Simulation summary

compound; case; functional; remark; result
SiFI3* dissociation to SiFI2* + I* over the Ru/Si-terminated CsCl-type RuSi(110) slab; -; optB88-vdW//rev-vdW-DF2; not checked against measurements; energy of reaction with all species adsorbed separately -1.94 eV
Si (Fd-3m) with Ga on 1.85% of the Si sites (9.2×10²⁰ cm⁻³); periodic array of neutral dopants, at the undoped r2SCAN lattice, no spin-orbit coupling; TASK on r2SCAN geometries; not checked against measurements; "doped-to-undoped band velocity ratio at the Fermi surface, corrected for supercell band folding 0.99; unfolded-band spectral weight at k_F 88 %; Ga-projected weight of the band at E_F 8.0 %; projection of the pristine host band onto the atom the dopant replaces, at the Fermi surface 1.9 %"
non-crystalline HfO2 carrying 6.7 OH per nm² of surface; "C atom (bonded to 3 H and Si; one of 3 alike) of intact adsorbed trimethyl(pyrrolidino)silane, at a coverage of 0.84/nm²"; PBEsol ΔSCF on r2SCAN+rVV10 geometries; "its lab check passed, but had no case like this; one small patch, and a learned potential made the glass"; binding energy E_b of the carbon 1s level with respect to the vacuum level of the surface without adsorbates (calibrated to one measured line) 289.06 eV
bond scission of adsorbed BCl3 that gives BCl2* and Cl* on rhodium (211); -; rev-vdW-DF2; -; "Cl-B bond length in the transition state (breaking bond) 2.17 Å; ν_imag of the transition state (magnitude, slab frozen) 192 1/cm; Bader charge on the adsorbate in the transition state (net) -0.36 e; zero-point energy correction to the forward activation energy -0.02 eV"
H2O2 + GeH2F(GeH3) reaction yielding H2O + GeH2F(OGeH3) in water; purely implicit solvation in pure water, undissociated molecules at 1 M; ωB97M-V/SMD//B3LYP-D4; checked against only a few measurements; "Δ_rG(25 °C) -366.8 kJ mol⁻¹; electronic energy change of the reaction -383.6 kJ mol⁻¹"
gas-phase dissociative ionization e⁻ + nPrCOOH → CH3CH2CH2CO⁺ + OH + 2 e⁻; parent molecule: butyric acid; r2SCAN-D4//ωB97X-D3(BJ); -; minimum energy thermochemically required for the reaction at 0 K 11.24 eV
polar Pca2₁ ZrO2 containing Sc on 6.25% of cation sites together with compensating O-site vacancies on 1.56% of O sites; (001) film, equibiaxial strain +3%, one SQS realization, cell contents Zr30Sc2O63; r2SCAN+rVV10; not checked against measurements; "unit-cell edge length a 5.418 Å; cell parameter b 5.212 Å; c-axis lattice constant 5.011 Å"
outward H diffusion step at the NiSi(111) surface terminated by Ni and Si; axes b < a < c, the most weakly bound atom of an adsorbed layer of 10.4 H atoms/nm² (8 per cell), with the others left on the surface, from its most stable site 2.15 to 4.3 Å deep to that up to 2.15 Å deep, no tunneling; RPBE + harmonic transition-state theory on rescaled rev-vdW-DF2 geometries and vibrations; not checked against measurements; "log₁₀(k/s⁻¹) at 200 °C 9.0; log₁₀(k/s⁻¹) at 300 °C 9.7; log₁₀(k/s⁻¹) at 400 °C 10.2"